Computed values

DFT-LDA run on ZrSn2O6 (P-31m) finished: lowest optical phonon at the zone centre (negative if imaginary) = 99.80 cm⁻¹
MACE-MPA-0 (machine-learned potential) run on Zr2SbS (R3m) finished: lowest optical phonon at the zone centre (negative if imaginary) = 116.9 cm⁻¹
r2SCAN meta-GGA run on Rh2CuTi3 (Cmmm), on the lattice of Rh2CuAl3 finished: lowest optical phonon at the zone centre (negative if imaginary) = -80.46 cm⁻¹
HSE06 hybrid DFT run on MgCd3Zn2Se6 (P3m1) finished: lowest optical phonon at the zone centre (negative if imaginary) = 24.51 cm⁻¹
DFT-LDA run on Ni3Cu (P4/mmm) finished: lowest optical phonon at the zone centre (negative if imaginary) = 154.9 cm⁻¹
r2SCAN meta-GGA run on RbK4AuBi2 (R-3m) finished: lowest optical phonon at the zone centre (negative if imaginary) = 27.81 cm⁻¹
r2SCAN meta-GGA run on scheelite-type HfSiO4, -2.4% biaxial strain in the (110) plane finished: lowest optical phonon at the zone centre (negative if imaginary) = 152.5 cm⁻¹, mean electronic relative permittivity = 4.026, long-wavelength refractive index (mean over directions) = 2.006; vs observed: unstrained HfSiO4 (phase not stated): electronic permittivity 3.8
r2SCAN meta-GGA run on Au2CdSiS4 (Pmn21) finished: lowest optical phonon at the zone centre (negative if imaginary) = 23.75 cm⁻¹, mean electronic relative permittivity = 6.514, long-wavelength refractive index (mean over directions) = 2.552
rVV10 run on IrSnSe4 (C2/m), +1.6% biaxial strain in the (100) plane, other dimensions held finished: lowest optical phonon at the zone centre (negative if imaginary) = 57.09 cm⁻¹
r2SCAN meta-GGA run on Cu2SnS3 (Imm2), at 12 GPa finished: lowest optical phonon at the zone centre (negative if imaginary) = 48.45 cm⁻¹
r2SCAN meta-GGA run on SrAgSCl (P4/nmm) finished: lowest optical phonon at the zone centre (negative if imaginary) = 40.99 cm⁻¹, mean electronic relative permittivity = 5.078, long-wavelength refractive index (mean over directions) = 2.253
r2SCAN meta-GGA run on V2In (I4/mmm) finished: lowest optical phonon at the zone centre (negative if imaginary) = 164.8 cm⁻¹
r2SCAN meta-GGA run on calcium titanate-type MgAl2O4 finished: lowest optical phonon at the zone centre (negative if imaginary) = 117.4 cm⁻¹, mean electronic relative permittivity = 3.088, long-wavelength refractive index (mean over directions) = 1.757; vs observed: MgAl2O4 (Fd-3m): electronic permittivity 3 (square of refractive index); MgAl2O4 (cubic spinel, Fd-3m): refractive index 1.72 (ceramic)
DFT-LDA run on CaMg2Sb2 (P-3m1), at 2 GPa finished: lowest optical phonon at the zone centre (negative if imaginary) = 83.96 cm⁻¹
DFT (PBEsol) run on In2AlBAs4 (Amm2), at 2 GPa finished: lowest optical phonon at the zone centre (negative if imaginary) = 38.30 cm⁻¹
HISS run on SrInAlGe2 (P3m1) finished: lowest optical phonon at the zone centre (negative if imaginary) = 60.00 cm⁻¹